First-principles data

RPBE at r2SCAN's lattice gives the nitrogen–vacancy complex (NSe–VZn) in ZnSe (q = -2, C3v) a mean bond length d_N–Zn from the defect N to its 3 nearest Zn atoms (64-atom host supercell, 1×1×1 k-mesh) of 1.958 Å.